First-principles data

When CdTlAu$_{2}$Sc$_{4}$ (P4/mmm, tetragonal) (1 + 1 superlattice) is calculated with r²SCAN+SOC, the volume is 21 Å^3/atom.
We ran r²SCAN on GaInP$_{2}$ (Cmmm, orthorhombic) (1 + 1 superlattice) and found that its volume is 24 Å^3/atom.
We ran PBEsol+DMFT on B2 rhodium aluminide and found that its largest long-lived d-shell local moment in the paramagnetic state is 0.041 μ_B, its maximum instantaneous local moment of a d shell is 1.120 μ_B and its QP mass enhancement is 1.071.
When Ga$_{2}$PtPdLa$_{2}$N$_{2}$ (P2$_{1}$/m, monoclinic) (2 + 2 superlattice) is calculated with PET-OMat-S (machine-learned potential), the VRH shear modulus G is 47.33 GPa, the Hill Young's modulus E$_{H}$ is 124.5 GPa, the Poisson's ratio (Hill) is 0.316, the longitudinal sound speed in the polycrystalline material is 4.509 km s⁻¹, the isotropic aggregate V$_{S}$ is 2.339 km s⁻¹ and the Debye temperature Θ$_{D}$ from the average sound velocity is 297.8 K.